DFT results

Q: What does PBEsol give for Cu₂WO₄ in Fd3̄m?
A: The lowest zone-centre optic mode frequency (negative when imaginary) is 14.18 cm^-1.

Q: What does SevenNet-0 (machine-learned potential) give for LiAg2Cl6 in P321?
A: The lowest zone-centre optic mode frequency (negative when imaginary) is -45.68 cm^-1.